First-principles data

ordered W₀.₇₅Mo₀.₂₅Ge₀.₂₅Si₁.₇₅ (space group I4mm, no. 107), +3% isotropic strain within the (110) plane / PBE / lattice constant a 4.621 Å / lattice constant c 16.29 Å / density 8.760 g/cm³ / mean distance to the nearest neighbour 2.655 Å / shortest distance from Si to its first shell of neighbours 2.640 Å / longest distance from Si to its first shell of neighbours 2.810 Å
rhombohedral GeSe, +2% isotropic strain within the (0001) plane / PW91 / theoretical band gap 0.2 eV [lab value: unstrained GeSe (Pnma): band gap = 1.08 eV (indirect)]
MnFe₂Ni (space group Pmmm, no. 47) / MEAM (force field) / volume 12 Å³ per atom
ordered AlSe₀.₇₅S₀.₂₅ (space group P3m1, no. 156), in the Ga₄Se₃S lattice / LDA / mean electron mass 0.50 electron masses
ordered Si₀.₂₅Ge₀.₇₅C (space group P-43m, no. 215), uniaxial strain ε = +1% along [001] / GFN1-xTB (tight binding) / mean electron mass 0.52 electron masses
GdAg₃B (space group Pm-3m, no. 221) / revPBE (remark: doubtful) / density of states within about 0.2 eV of the Fermi level 0.401 states/eV per atom / spin polarisation near the Fermi level 42.01 %
TaSe2 (space group P63/mmc), at 4 GPa / LDA / theoretical band gap 0.0 eV [lab value: TaSe2 (2H, P63/mmc) at ambient pressure: band gap = 0 eV (a metal, no gap)]
MnCuZnAl (space group P4mm) / PBE / lattice constant a 2.756 Å / lattice constant c 6.955 Å / density 6.629 g/cm³ / mean distance to the nearest neighbour 2.601 Å / shortest distance from Al to its first shell of neighbours 2.596 Å / longest distance from Al to its first shell of neighbours 2.756 Å
Ta2VC3 (space group Immm), +2.4% biaxial strain in the (100) plane, other dimensions held / PBE / density of states within about 0.2 eV of the Fermi level 0.454 states/eV per atom
Li2CuBi (space group Fm-3m), at 16 GPa / PBEsol / density of states within about 0.2 eV of the Fermi level 0.275 states/eV per atom / mean Fermi velocity 8.421 10⁵ m/s
ScInO₃ (space group R3c, no. 161), in the ScBiO₃ lattice / PW91 / mean electron mass 0.37 electron masses
defect chalcopyrite HgAl₂Se₄ (space group I-4, no. 82), +3% biaxial strain in (110), no Poisson relaxation / PBEsol / energy relative to the unstrained cell 11.70 meV/atom / mean in-plane stress, positive in tension 2.354 GPa
FeCr₃C₄ (space group Pmmm, no. 47) / PET-OMat-S (machine-learned potential) (remark: without LO-TO splitting) / top optical phonon 688 cm⁻¹
Co₃PdPt₂ (space group P3m1, no. 156), in the Co₃PdNi₂ lattice / PBE / net moment 1.0 μB per atom
VW₃ (space group Cmmm, no. 65) / PBE / volume 16 Å³ per atom
CsCl-type TaW / PBE / density 17.78 g/cm³ / mean distance to the nearest neighbour 2.808 Å / lattice constant a 3.242 Å / shortest distance from W to another atom 2.808 Å